DFT (r2SCAN) run on Rh2SrB2 (Fddd, #70) finished: mass per unit volume = 6.94 g/cm3, E_compound − E_competing phases = -38 meV per atom, atomisation energy per atom = 5.66 eV/atom, electronic DOS g(E_F) = 0.18 per eV per atom
DFT (r2SCAN) run on A15 Nb3Al (Pm-3n) finished: mass per unit volume = 7.29 g/cm3, E_compound − E_competing phases = 37 meV per atom, atomisation energy per atom = 5.95 eV/atom, electronic DOS g(E_F) = 1.65 per eV per atom [experiment: density = 7.272 g/cm³ (X-ray)]
hybrid DFT (HSE06) run on ScLi2RbF6 (R3m, #160) finished: theoretical E_g^dir = 9.01 eV
DFT (r2SCAN) run on lithium indate (LiInO2) (R-3m, #166) finished: mass per unit volume = 5.86 g/cm3, E_compound − E_competing phases = 19 meV per atom, atomisation energy per atom = 4.35 eV/atom
DFT (r2SCAN) run on NbRuK2O6 (Fm-3m, #225) finished: magnetization M = 0.00 Bohr magnetons per atom
optB86b-vdW run on Tl3SbSe3 (R3m, #160) finished: E_form = -0.23 eV/atom
DFT (r2SCAN) run on Co3Mn3B2 (Pmmm, #47) finished: E_form = -0.28 eV/atom
DFT (r2SCAN) run on Fe4BP (Pmn21, #31) finished: volume = 10.2 Å³ per atom
r2SCAN+U run on CoNiSiO4 (Imma, #74) finished: magnetization M = 0.00 Bohr magnetons per atom
DFT-PBE run on Al8Fe9Ce2 (R-3m, #166) finished: mass per unit volume = 5.89 g/cm3, E_compound − E_competing phases = 70 meV per atom, atomisation energy per atom = 4.52 eV/atom, electronic DOS g(E_F) = 0.94 per eV per atom
DFT (r2SCAN) run on wolframite-type magnesium molybdate finished: anodic limit vs. Mg = 3.32 V, reduction limit V_red (vs. Mg) = 1.65 V, Q_ox (first step, Mg extraction) = 291 mAh/g, Q_red (first step, Mg uptake) = 291 mAh/g, voltage window width ΔV (vs. Mg) = 1.66 V
DFT-PBE run on U4Ga13 (Im-3m) finished: volume = 19.2 Å³ per atom
r2SCAN+rVV10 run on VMnMgSe3 (P3m1, #156) finished: theoretical E_g^dir = 1.14 eV
r2SCAN+rVV10 run on defect chalcopyrite zinc aluminum telluride finished: magnetization M = 0.00 Bohr magnetons per atom
r2SCAN+rVV10 run on GaScRb2Cl6 (I4/m, #87) finished: theoretical E_gap = 2.96 eV
DFT-PBE run on Ti15Ga2Sn3 (Cm) finished: magnetization M = 0.00 Bohr magnetons per atom
DFT (r2SCAN) run on SnCo2Cu2S5 (C2, #5) finished: mass per unit volume = 4.58 g/cm3, E_compound − E_competing phases = 4 meV per atom, atomisation energy per atom = 4.00 eV/atom
hybrid DFT (HSE06) run on VNaTeO6 (Ima2, #46) finished: theoretical E_gap = 3.35 eV
DFT (r2SCAN) run on GaLiSi2O6 (C222, #21) finished: theoretical E_gap = 5.12 eV
DFT (r2SCAN) run on Ga2Ru3La (P6/mmm, #191) finished: magnetization M = 0.39 Bohr magnetons per atom
r2SCAN+U run on Pb8BeMn8O11(BO3)7 (P1) finished: bulk modulus = 72 GPa
DFT (r2SCAN) run on Co2MgGe (Fm-3m, #225) finished: E_form = -0.03 eV/atom
r2SCAN+rVV10 run on CdLiI3 (P3m1, #156) finished: theoretical isolated monolayer bandgap = 1.79 eV
DFT-PBEsol run on AuKSb (Cmcm, #63) finished: volume = 31.3 Å³ per atom
DFT (r2SCAN) run on Ti2Mn2La2O11 (Cm, #8) finished: E_form = -3.02 eV/atom
DFT (r2SCAN) run on ZrMnO3 (R-3, #148) finished: mass per unit volume = 5.27 g/cm3, E_compound − E_competing phases = 59 meV per atom, atomisation energy per atom = 6.44 eV/atom
r2SCAN+U run on GaInMnO4 (R3m, #160) finished: maximum local moment m_max = 4.02 μ_B, volume magnetization μ_0M = 0.00 T, ferromagnetic stabilization energy relative to the lowest competing magnetic order = -93 meV per magnetic atom
DFT (r2SCAN) run on CrTaSrB6 (Imm2, #44) finished: shear modulus = 156 GPa, Young's modulus E = 367 GPa
r2SCAN+rVV10 run on BeFe2TiP (P4/nmm, #129) (remark: the magnetic order is undecided) finished: maximum local moment m_max = 2.46 μ_B, volume magnetization μ_0M = 0.00 T, magnitude of the spin polarisation of the Fermi-level density of states = 0.0 %, ferromagnetic stabilization energy relative to the lowest competing magnetic order = -3 meV per magnetic atom
r2SCAN+rVV10 run on Lu2RaO4 (Fd-3m, #227) finished: mass per unit volume = 8.90 g/cm3, atomisation energy per atom = 6.67 eV/atom
DFT (r2SCAN) run on GaZnGd (P63/mmc, #194) finished: E_form = -0.61 eV/atom
hybrid DFT (HSE06) run on strontium selenogallate (SrGa2Se4) (Cccm, #66) finished: theoretical E_g^dir = 2.89 eV